Relaxed structures from a DFT study of Ni on Si's site at the Frank partial of vacancy type in Si (Fd-3m)

They can include metastable forms and reference structures, such as a clean host or a free molecule. Learned potentials proposed many of the starting structures, and made any amorphous part.

The defect in the dipole's cell (NiSi615), relaxed in r2SCAN:
616
Lattice="21.269 -20.057 -2.2998 19.0102 20.057 1.6686 0 0 15.3992" pbc="T T T"
Si 34.022 -6.057 -0.565
Si 34.035 -3.664 -0.579
Si 36.266 -2.792 -0.594
Si 36.318 -0.397 -0.608
Si 31.845 -7.06 -0.537
Si 29.624 -3.192 -0.541
Si 22.972 -13.381 -0.355
Si 23.008 -11.027 -0.364
Si 29.695 -10.602 -0.443
Si 25.236 -10.153 -0.395
Si 25.277 -7.791 -0.4
Si 20.733 -7.283 -0.362
Si 27.467 -6.791 -0.433
Si 20.741 -4.974 -0.365
Si 27.513 -4.413 -0.416
Si 16.353 -4.16 -0.357
Si 22.941 -4.188 -0.378
Si 24.941 -1.058 -0.356
Si 18.407 -17.277 -0.315
Si 20.682 -16.522 -0.33
Si 20.714 -14.171 -0.33
Si 16.162 -13.321 -0.286
Si 16.184 -10.957 -0.285
Si 18.466 -10.334 -0.324
Si 18.493 -8.014 -0.338
Si 14.016 -6.875 -0.292
Si 14.043 -4.54 -0.333
Si 22.83 -1.902 -0.341
Si 11.747 -9.712 -0.184
Si 11.724 -7.323 -0.157
Si 24.877 1.198 -0.178
Si 7.345 -6.053 -0.075
Si 7.38 -3.635 -0.033
Si 9.652 -2.888 -0.042
Si 0.544 0.393 0.037
Si 2.796 -0.378 0.056
Si 7.3 0.437 0.142
Si 27.14 1.417 0.146
Si 9.541 -0.351 0.25
Si 30.775 0.348 1.193
Si 13.199 -1.368 1.258
Si 32.99 -0.44 1.275
Si 39.689 -0.378 1.334
Si 37.447 0.395 1.326
Si 30.715 -6.348 1.404
Si 30.747 -3.929 1.38
Si 32.912 -2.88 1.351
Si 15.48 -1.138 1.4
Si 30.597 2.9 1.412
Si 32.863 3.653 1.398
Si 32.898 6.074 1.429
Si 26.345 -13.257 1.542
Si 26.375 -10.88 1.526
Si 28.558 -9.886 1.488
Si 28.599 -7.498 1.479
Si 24.111 -7.131 1.532
Si 24.12 -4.802 1.54
Si 26.306 -3.844 1.518
Si 19.634 -1.914 1.528
Si 15.463 1.127 1.499
Si 28.535 7.357 1.505
Si 28.508 9.745 1.532
Si 21.829 -17.286 1.596
Si 24.091 -16.49 1.581
Si 17.293 -14.125 1.633
Si 24.114 -14.126 1.569
Si 19.57 -13.422 1.602
Si 19.603 -11.083 1.597
Si 21.858 -10.313 1.566
Si 15.092 -10.095 1.648
Si 21.885 -7.979 1.559
Si 15.097 -7.749 1.63
Si 17.387 -7.239 1.59
Si 17.418 -4.94 1.572
Si 19.637 -4.22 1.56
Si 12.966 -3.652 1.591
Si 26.093 -1.545 1.605
Si 21.779 -1.141 1.576
Si 17.577 1.948 1.556
Si 26.243 6.925 1.623
Si 24.061 10.988 1.621
Si 24.077 13.349 1.634
Si 12.818 -10.646 1.725
Si 21.715 1.159 1.652
Si 23.85 1.933 1.727
Si 17.342 4.222 1.67
Si 23.924 4.204 1.652
Si 12.761 4.411 1.738
Si 26.223 4.596 1.657
Si 19.533 5.008 1.661
Si 19.528 7.315 1.673
Si 14.974 7.801 1.717
Si 21.763 8.05 1.651
Si 15.005 10.161 1.725
Si 21.779 10.367 1.655
Si 17.231 11.043 1.694
Si 17.261 13.395 1.697
Si 19.516 14.19 1.674
Si 19.544 16.54 1.685
Si 21.818 17.296 1.674
Si 8.403 -6.994 1.834
Si 10.65 -6.367 1.794
Si 10.659 -3.947 1.839
Si 12.785 6.79 1.758
Si 10.547 10.592 1.779
Si 3.958 -3.546 1.923
Si 6.233 -2.803 1.91
Si 10.68 3.137 1.936
Si 6.208 3.658 1.943
Si 6.218 6.052 1.916
Si 8.399 7.05 1.882
Si 6.177 -0.389 2.041
Si 3.933 0.407 1.996
Si 3.97 2.8 1.956
Si 27.687 0.142 2.095
Si 10.576 0.67 2.232
Si 29.707 -0.68 3.025
Si 12.635 -0.119 3.132
Si 36.307 -0.397 3.242
Si 34.079 0.401 3.219
Si 31.854 -7.074 3.321
Si 34.025 -6.057 3.286
Si 34.04 -3.662 3.276
Si 29.58 -3.153 3.272
Si 36.269 -2.792 3.259
Si 34.002 2.817 3.311
Si 36.271 3.567 3.289
Si 29.699 -10.609 3.404
Si 25.272 -7.802 3.45
Si 27.462 -6.8 3.41
Si 27.495 -4.421 3.421
Si 16.456 -1.901 3.355
Si 18.596 -1.134 3.439
Si 14.262 1.58 3.432
Si 29.594 3.972 3.369
Si 29.6 6.394 3.407
Si 31.844 7.021 3.369
Si 18.397 -17.281 3.546
Si 20.676 -16.527 3.526
Si 20.71 -14.176 3.525
Si 22.969 -13.386 3.498
Si 23.004 -11.034 3.488
Si 18.458 -10.344 3.527
Si 25.234 -10.162 3.456
Si 18.481 -8.024 3.513
Si 20.72 -7.298 3.487
Si 20.72 -4.991 3.485
Si 14.03 -4.548 3.519
Si 16.337 -4.17 3.497
Si 22.919 -4.212 3.468
Si 22.754 -1.931 3.517
Si 24.858 -1.1 3.502
Si 18.538 1.166 3.506
Si 25.149 7.794 3.545
Si 25.152 10.135 3.539
Si 27.43 10.675 3.473
Si 16.155 -13.327 3.566
Si 16.176 -10.964 3.567
Si 14.007 -6.883 3.56
Si 20.674 1.943 3.559
Si 27.287 3.691 3.584
Si 13.962 3.858 3.637
Si 20.628 4.248 3.578
Si 16.145 4.811 3.608
Si 22.839 4.976 3.569
Si 16.142 7.14 3.632
Si 22.863 7.273 3.571
Si 18.365 7.996 3.604
Si 18.382 10.329 3.613
Si 20.634 11.105 3.586
Si 20.662 13.443 3.595
Si 16.118 14.135 3.629
Si 22.94 14.149 3.567
Si 16.14 16.498 3.629
Si 18.396 17.301 3.616
Si 11.741 -9.718 3.668
Si 11.717 -7.328 3.695
Si 24.816 1.162 3.682
Si 11.649 7.484 3.696
Si 11.686 9.874 3.697
Si 13.865 10.879 3.657
Si 13.894 13.256 3.655
Si 7.346 -6.053 3.777
Si 7.382 -3.635 3.817
Si 9.655 -2.888 3.809
Si 9.542 6.315 3.804
Si 2.794 -0.379 3.916
Si 0.541 0.393 3.905
Si 27.083 1.405 3.931
Si 7.348 2.873 3.87
Si 9.533 3.885 3.855
Si 7.303 0.437 3.987
Si 9.544 -0.352 4.096
Si 30.7 0.36 5.012
Si 13.199 -1.368 5.121
Si 32.93 -0.434 5.103
Si 30.706 -6.331 5.238
Si 30.718 -3.9 5.203
Si 32.891 -2.873 5.191
Si 39.66 -0.378 5.196
Si 37.4 0.391 5.195
Si 28.561 -9.894 5.332
Si 28.604 -7.509 5.316
Si 15.48 -1.14 5.276
Si 30.578 2.903 5.261
Si 32.848 3.649 5.251
Si 32.889 6.069 5.281
Si 21.834 -17.287 5.445
Si 24.094 -16.49 5.431
Si 24.116 -14.127 5.419
Si 26.347 -13.259 5.392
Si 19.593 -11.092 5.449
Si 26.376 -10.884 5.376
Si 21.85 -10.322 5.417
Si 21.875 -7.989 5.409
Si 17.378 -7.247 5.441
Si 24.103 -7.143 5.38
Si 17.407 -4.949 5.425
Si 24.106 -4.815 5.383
Si 19.624 -4.229 5.411
Si 26.294 -3.867 5.362
Si 12.965 -3.654 5.445
Si 19.587 -1.923 5.379
Si 26.061 -1.572 5.414
Si 21.72 -1.145 5.425
Si 15.455 1.125 5.377
Si 28.527 7.351 5.355
Si 28.503 9.74 5.382
Si 17.275 -14.137 5.487
Si 19.557 -13.432 5.454
Si 15.083 -10.104 5.5
Si 15.089 -7.758 5.481
Si 21.661 1.155 5.499
Si 17.566 1.946 5.452
Si 17.339 4.221 5.522
Si 23.906 4.203 5.491
Si 26.205 4.6 5.485
Si 19.53 5.009 5.505
Si 26.232 6.929 5.463
Si 19.526 7.316 5.524
Si 21.761 8.047 5.502
Si 21.779 10.366 5.504
Si 17.231 11.042 5.546
Si 24.058 10.997 5.469
Si 24.077 13.354 5.483
Si 19.515 14.19 5.527
Si 19.542 16.54 5.54
Si 21.817 17.294 5.527
Si 12.809 -10.657 5.577
Si 10.648 -6.371 5.647
Si 23.789 1.934 5.564
Si 12.761 4.411 5.589
Si 12.784 6.791 5.609
Si 14.974 7.8 5.567
Si 15.004 10.161 5.577
Si 10.552 10.582 5.633
Si 17.26 13.395 5.551
Si 8.403 -7 5.686
Si 10.659 -3.95 5.692
Si 8.401 7.046 5.73
Si 3.961 -3.548 5.774
Si 6.235 -2.802 5.76
Si 3.944 0.407 5.845
Si 3.972 2.801 5.805
Si 10.678 3.139 5.787
Si 6.21 3.658 5.792
Si 6.218 6.052 5.764
Si 6.185 -0.389 5.889
Si 27.637 0.133 5.887
Si 10.564 0.672 6.08
Si 29.637 -0.683 6.855
Si 12.614 -0.121 6.986
Si 34.011 -6.049 7.137
Si 34.011 -3.652 7.128
Si 29.566 -3.151 7.115
Si 36.245 -2.792 7.113
Si 36.225 -0.397 7.112
Si 33.949 0.388 7.102
Si 36.243 3.555 7.146
Si 31.832 -7.046 7.174
Si 27.468 -6.825 7.247
Si 27.508 -4.456 7.246
Si 16.48 -1.898 7.227
Si 33.959 2.804 7.174
Si 29.565 3.961 7.222
Si 31.83 7.008 7.222
Si 22.969 -13.386 7.347
Si 23.003 -11.034 7.338
Si 29.694 -10.6 7.258
Si 25.234 -10.164 7.306
Si 25.27 -7.805 7.298
Si 20.712 -7.307 7.338
Si 20.712 -5.001 7.335
Si 22.91 -4.226 7.315
Si 18.63 -1.133 7.325
Si 24.788 -1.124 7.267
Si 14.233 1.58 7.292
Si 29.585 6.384 7.261
Si 27.427 10.666 7.327
Si 18.4 -17.282 7.388
Si 20.678 -16.527 7.372
Si 20.711 -14.176 7.373
Si 16.13 -13.345 7.42
Si 16.162 -10.98 7.418
Si 18.447 -10.354 7.379
Si 18.472 -8.034 7.365
Si 14.007 -6.885 7.413
Si 14.035 -4.549 7.373
Si 16.344 -4.167 7.355
Si 22.698 -1.95 7.35
Si 18.584 1.167 7.388
Si 27.25 3.738 7.424
Si 20.618 4.249 7.425
Si 22.824 4.969 7.414
Si 22.86 7.269 7.423
Si 25.139 7.803 7.385
Si 25.146 10.14 7.384
Si 20.636 11.104 7.436
Si 20.664 13.442 7.445
Si 22.942 14.147 7.419
Si 11.736 -9.727 7.521
Si 11.717 -7.334 7.547
Si 24.734 1.138 7.51
Si 20.73 1.948 7.455
Si 13.962 3.862 7.489
Si 16.149 4.815 7.462
Si 16.142 7.142 7.484
Si 18.365 7.996 7.457
Si 18.384 10.328 7.464
Si 13.863 10.881 7.51
Si 13.889 13.259 7.51
Si 16.115 14.136 7.482
Si 16.133 16.501 7.487
Si 18.39 17.301 7.471
Si 7.345 -6.054 7.627
Si 11.649 7.485 7.55
Si 11.684 9.876 7.555
Si 7.381 -3.636 7.667
Si 9.653 -2.888 7.659
Si 0.55 0.393 7.744
Si 26.985 1.457 7.679
Si 7.348 2.874 7.721
Si 9.532 3.887 7.706
Si 9.541 6.317 7.657
Si 2.801 -0.38 7.758
Si 7.303 0.438 7.84
Si 9.541 -0.351 7.948
Si 13.188 -1.369 8.97
Si 32.77 -0.452 9.011
Si 39.672 -0.38 9.025
Si 30.432 0.335 8.953
Si 37.418 0.39 9.014
Si 30.685 -6.306 9.102
Si 30.675 -3.864 9.083
Si 32.859 -2.882 9.057
Si 26.105 -1.685 9.053
Si 15.468 -1.138 9.123
Si 30.495 2.857 9.126
Si 32.792 3.62 9.113
Si 32.857 6.04 9.135
Si 26.346 -13.258 9.242
Si 26.375 -10.881 9.227
Si 28.557 -9.884 9.189
Si 28.591 -7.495 9.18
Si 24.102 -7.149 9.233
Si 24.107 -4.823 9.229
Si 26.308 -3.955 9.191
Si 15.445 1.127 9.223
Si 28.513 7.331 9.214
Si 28.501 9.726 9.237
Si 21.833 -17.288 9.292
Si 24.094 -16.49 9.28
Si 17.282 -14.133 9.331
Si 24.117 -14.127 9.269
Si 19.562 -13.428 9.302
Si 19.598 -11.088 9.297
Si 21.851 -10.319 9.268
Si 21.879 -7.986 9.258
Si 15.082 -7.775 9.333
Si 17.378 -7.25 9.294
Si 17.421 -4.948 9.28
Si 19.647 -4.218 9.27
Si 12.962 -3.655 9.294
Si 19.658 -1.912 9.262
Si 21.81 -1.122 9.313
Si 17.555 1.948 9.298
Si 23.898 4.174 9.319
Si 26.17 4.644 9.33
Si 26.214 6.958 9.306
Si 24.06 10.989 9.324
Si 24.078 13.348 9.335
Si 12.775 -10.706 9.426
Si 15.059 -10.131 9.35
Si 21.779 1.176 9.395
Si 17.345 4.225 9.376
Si 12.76 4.412 9.44
Si 19.541 5.009 9.365
Si 19.528 7.315 9.376
Si 14.974 7.801 9.418
Si 21.763 8.047 9.353
Si 15.005 10.161 9.426
Si 21.78 10.365 9.355
Si 17.232 11.041 9.395
Si 17.262 13.394 9.399
Si 19.517 14.188 9.376
Si 19.545 16.538 9.388
Si 21.82 17.294 9.375
Si 8.402 -6.999 9.535
Si 10.647 -6.371 9.495
Si 10.656 -3.951 9.541
Si 27.557 0.066 9.503
Si 23.958 1.888 9.524
Si 12.785 6.789 9.46
Si 10.542 10.6 9.484
Si 3.961 -3.549 9.624
Si 6.234 -2.803 9.609
Si 10.678 3.139 9.637
Si 6.21 3.659 9.643
Si 6.219 6.053 9.615
Si 8.399 7.051 9.582
Si 6.181 -0.389 9.739
Si 3.941 0.407 9.694
Si 3.973 2.8 9.655
Si 10.563 0.673 9.931
Si 12.612 -0.12 10.837
Si 36.266 -0.401 10.915
Si 34.017 0.391 10.89
Si 31.839 -7.058 11.011
Si 34.016 -6.056 10.981
Si 34.023 -3.662 10.97
Si 29.519 -3.106 11.014
Si 36.254 -2.794 10.951
Si 33.974 2.805 11.007
Si 36.252 3.559 10.986
Si 29.695 -10.601 11.108
Si 27.457 -6.8 11.116
Si 27.487 -4.425 11.137
Si 16.472 -1.9 11.066
Si 25.265 -0.932 11.111
Si 29.386 -0.594 11.055
Si 14.233 1.581 11.142
Si 29.367 3.757 11.095
Si 29.485 6.258 11.118
Si 31.756 6.933 11.072
Si 18.402 -17.281 11.232
Si 20.679 -16.526 11.219
Si 20.713 -14.175 11.22
Si 22.971 -13.386 11.196
Si 23.006 -11.033 11.187
Si 18.473 -10.317 11.225
Si 25.235 -10.161 11.157
Si 18.516 -7.987 11.212
Si 25.27 -7.802 11.153
Si 20.767 -7.232 11.187
Si 20.807 -4.901 11.184
Si 14.034 -4.55 11.219
Si 16.342 -4.168 11.2
Si 23.033 -4.064 11.171
Si 23.026 -1.723 11.198
Si 18.618 -1.132 11.161
Si 18.574 1.167 11.223
Si 26.974 3.514 11.242
Si 25.15 10.131 11.244
Si 27.427 10.669 11.175
Si 16.149 -13.323 11.261
Si 16.184 -10.955 11.264
Si 14.006 -6.885 11.26
Si 25.475 1.579 11.336
Si 20.72 1.942 11.287
Si 13.962 3.862 11.339
Si 20.643 4.247 11.282
Si 16.148 4.816 11.311
Si 22.858 4.963 11.266
Si 16.142 7.144 11.334
Si 22.864 7.263 11.27
Si 25.146 7.79 11.254
Si 18.366 7.997 11.307
Si 18.384 10.329 11.314
Si 20.637 11.103 11.287
Si 20.665 13.441 11.295
Si 16.115 14.135 11.327
Si 22.942 14.146 11.269
Si 16.133 16.498 11.327
Si 18.391 17.3 11.314
Si 11.736 -9.727 11.365
Si 11.716 -7.335 11.393
Si 11.647 7.487 11.396
Si 11.683 9.877 11.396
Si 13.862 10.882 11.355
Si 13.888 13.259 11.353
Si 7.345 -6.054 11.476
Si 7.381 -3.636 11.517
Si 9.652 -2.888 11.509
Si 9.54 6.318 11.506
Si 2.798 -0.379 11.607
Si 0.546 0.392 11.588
Si 7.347 2.874 11.57
Si 9.531 3.888 11.556
Ni 27.223 0.097 11.68
Si 7.3 0.437 11.689
Si 9.538 -0.351 11.797
Si 13.189 -1.37 12.817
Si 32.996 -0.446 12.829
Si 30.769 0.337 12.815
Si 30.704 -6.327 12.938
Si 30.717 -3.898 12.904
Si 32.901 -2.878 12.897
Si 39.67 -0.379 12.871
Si 37.417 0.391 12.854
Si 32.816 3.635 12.941
Si 28.558 -9.883 13.038
Si 28.597 -7.493 13.03
Si 15.469 -1.139 12.967
Si 30.537 2.847 12.982
Si 32.879 6.056 12.976
Si 21.833 -17.287 13.141
Si 24.094 -16.49 13.13
Si 24.117 -14.127 13.118
Si 19.567 -13.42 13.148
Si 26.347 -13.258 13.092
Si 19.605 -11.079 13.144
Si 26.377 -10.881 13.077
Si 21.858 -10.306 13.114
Si 21.893 -7.969 13.109
Si 17.4 -7.227 13.138
Si 24.115 -7.116 13.081
Si 17.439 -4.928 13.119
Si 24.141 -4.782 13.095
Si 19.665 -4.203 13.106
Si 26.32 -3.829 13.08
Si 12.962 -3.655 13.142
Si 19.701 -1.898 13.06
Si 21.864 -1.114 13.111
Si 15.447 1.125 13.07
Si 17.557 1.948 13.139
Si 28.519 7.333 13.056
Si 28.5 9.728 13.079
Si 17.288 -14.126 13.177
Si 15.096 -10.09 13.197
Si 15.107 -7.743 13.178
Si 26.254 -1.521 13.19
Si 21.867 1.182 13.157
Si 24.053 1.933 13.183
Si 17.348 4.225 13.222
Si 23.901 4.209 13.219
Si 26.192 4.572 13.212
Si 19.545 5.009 13.21
Si 26.236 6.904 13.166
Si 19.529 7.315 13.226
Si 21.766 8.043 13.201
Si 21.781 10.362 13.204
Si 17.231 11.043 13.244
Si 24.061 10.989 13.176
Si 24.078 13.349 13.186
Si 17.261 13.395 13.247
Si 19.516 14.189 13.224
Si 19.544 16.539 13.235
Si 21.818 17.294 13.223
Si 12.822 -10.646 13.273
Si 10.647 -6.372 13.343
Si 12.758 4.414 13.289
Si 12.783 6.793 13.307
Si 14.972 7.803 13.266
Si 15.004 10.163 13.274
Si 10.545 10.593 13.327
Si 8.402 -7 13.383
Si 10.656 -3.951 13.39
Si 8.399 7.051 13.432
Si 3.96 -3.547 13.473
Si 6.234 -2.802 13.459
Si 3.941 0.407 13.543
Si 3.972 2.801 13.504
Si 10.676 3.14 13.487
Si 6.21 3.659 13.492
Si 6.219 6.053 13.465
Si 6.182 -0.389 13.589
Si 27.888 0.158 13.792
Si 10.559 0.673 13.779
Si 29.804 -0.762 14.686
Si 12.61 -0.12 14.681
Si 34.091 0.395 14.769
Si 33.989 2.811 14.849
Si 36.262 3.566 14.831
Si 16.5 -1.892 14.897
Si 29.593 3.972 14.928
Si 31.845 7.02 14.918
Si 18.655 -1.129 14.978
Si 18.626 1.171 15.035
Si 14.229 1.582 14.985
Si 29.602 6.392 14.959
Si 27.428 10.667 15.022
Si 20.785 1.945 15.077
Si 27.29 3.696 15.146
Si 20.63 4.246 15.134
Si 22.831 4.974 15.139
Si 22.867 7.271 15.124
Si 25.153 7.778 15.097
Si 25.153 10.122 15.089
Si 20.636 11.103 15.134
Si 20.664 13.442 15.143
Si 22.941 14.148 15.118
Si 13.962 3.863 15.185
Si 16.149 4.817 15.156
Si 16.141 7.144 15.181
Si 11.648 7.486 15.246
Si 18.365 7.998 15.155
Si 11.684 9.877 15.246
Si 18.383 10.33 15.162
Si 13.863 10.88 15.206
Si 13.889 13.257 15.202
Si 16.115 14.136 15.176
Si 16.134 16.499 15.175
Si 18.392 17.301 15.163
Si 7.347 2.873 15.421
Si 9.531 3.886 15.406
Si 9.54 6.317 15.356
